DFT results

According to DFT-PBEsol, Cu substituting for Ni in Mg2NiO4 (Imma) (1 in 4) (remark: doubtful: the moment doesn't fit the electron count, so bands are partly filled on this k-mesh) has a calculated energy gap between occupied and unoccupied states of 0.000 eV.

At the SCAN0 level, La substituting for Mo (La(Mo)) (site 2 of 2) in β′-molybdenum trioxide (on 1 of 8 sublattice sites) shows a calculated energy gap between occupied and unoccupied states of 2.820 eV, a total spin moment per cell of 3 μ_B and a largest on-site spin moment of 0.771 μ_B.

At the hybrid DFT (HSE06) level, a neutral Ni vacancy (V(Ni)) in monoclinic NiMnAc₂O₆ (C2/m) (supercell size: 40 atoms) shows a calculated energy gap between occupied and unoccupied states of 0.000 eV, a total spin moment per cell of 16 μ_B and a largest on-site spin moment of 3.122 μ_B.

According to DFT (r2SCAN), Zn substituting for Ga (Zn(Ga)) (next to 4 As) in orthorhombic ordered In₀.₅Ga₀.₅As₀.₇₅Sb₀.₂₅ (Pmm2) (on 1 of 8 sublattice sites) has a calculated energy gap between occupied and unoccupied states of 0.000 eV.

At the hybrid DFT (HSE06) level, As substituting for Si in Sn2Ge5Si (Pmm2) (1 in 4) shows a calculated energy gap between occupied and unoccupied states of 0.000 eV.

According to DFT-PBEsol, a neutral S vacancy (V(S)) (site 2 of 4) in monoclinic ordered W₀.₂₅Mo₀.₇₅STe (Cm) (supercell size: 24 atoms) has a calculated energy gap between occupied and unoccupied states of 0.000 eV.

At the M05-2X level, a neutral Ta vacancy in KTaO3 (Cmmm) (40-atom cell) shows a calculated energy gap between occupied and unoccupied states of 6.416 eV, a total spin moment per cell of 1 μ_B and a largest on-site spin moment of 0.407 μ_B.

According to hybrid DFT (HSE06), a neutral Te-on-W antisite (next to 6 Te) in WMoSeTe3 (Pmm2) (24-atom cell) has a calculated energy gap between occupied and unoccupied states of 0.000 eV.

At the hybrid DFT (HSE06) level, a neutral O vacancy (V(O)) (next to 2 In and 1 Sb) in orthorhombic In₂MoSbO₈ (Cmmm) (supercell size: 24 atoms) (remark: not the ground state) shows a calculated energy gap between occupied and unoccupied states of 1.066 eV, a total spin moment per cell of 2 μ_B and a largest on-site spin moment of 0.571 μ_B.

At the hybrid DFT (HSE06) level, a sheet of ReOF₂ shows a calculated energy gap between occupied and unoccupied states of 0.159 eV and a calculated largest gap near EF of 0.209 eV.

At the optB88-vdW level, neutral Pd on the Ti site (Pd(Ti)) in tetragonal PdTi₄S₈ (I4̄m2) (supercell size: 26 atoms) shows a calculated energy gap between occupied and unoccupied states of 0.000 eV.

According to vdW-DF-C09, triclinic Al₂Ga₅As₂Sb₅ (P1) has a calculated energy gap between occupied and unoccupied states of 0.079 eV.

According to DFT-PBEsol, orthorhombic Ba₂CdAsBi (Cmc2₁) has a calculated energy gap between occupied and unoccupied states of 0.000 eV.

At the hybrid DFT (HSE06) level, a neutral P vacancy (site 3 of 6) in InGa7P6Sb2 (Pm) (32-atom cell) shows a calculated energy gap between occupied and unoccupied states of 0.000 eV.

At the DFT (r2SCAN) level, Fe substituting for Si in Ba2MgSi2O7 (C2/c) (1 in 8) shows a calculated energy gap between occupied and unoccupied states of 1.046 eV.

According to rMS-RPBEl, a neutral Tl-on-Os antisite in OsTlO3 (R-3) (40-atom cell) (remark: doubtful: the cells may be in different spin or electronic states, so their differences needn't come from the stated change) has a calculated energy gap between occupied and unoccupied states of 0.028 eV.